1. holmium titanate pyrochlore: PBE0 (remark: 4f moments left out) magnetic moment 0.00 μB/atom
2. Sr2SiTe2Se2 [P21/m], (010) surface: r2SCAN surface energy 0.30 J/m2
3. zirconium disulfide [P-3m1]: HSE06+D3 volume 21.4 Å³/atom
4. Y7WMo8F48 [R-3]: r2SCAN+U formation energy -3.47 eV/atom
5. ScW2 [Fd-3m]: r2SCAN formation energy 0.09 eV/atom
6. Bi4MnFe3O12 (bismuth manganese iron oxide) [P1]: r2SCAN+rVV10 magnetic moment 0.05 μB/atom
7. NiPt3Ga [Cmcm]: r2SCAN density 16.84 g/cm³, energy above competing phases 5 meV/atom, cohesive energy 5.31 eV/atom, states at Fermi level 0.57 per eV per atom
8. Mn4FeGa intermetallic [C2/m]: r2SCAN+rVV10 volume 13.1 Å³/atom
9. Sc3RhC4 (scandium rhodium carbide) [C2/m]: r2SCAN density 5.12 g/cm³, energy above competing phases -28 meV/atom, cohesive energy 6.62 eV/atom, states at Fermi level 0.19 per eV per atom
10. hexagonal HoInO3(11-20) surface: r2SCAN (remark: 4f levels left out) ionization potential 6.00 eV
11. TlLa2CuW4O16 [P1]: HSE06 calculated least direct gap 3.29 eV, calculated band gap with spin-orbit coupling 3.16 eV, density 7.33 g/cm³, energy above competing phases 36 meV/atom
12. L21 Fe2SiTi: r2SCAN+rVV10 magnetic moment 0.00 μB/atom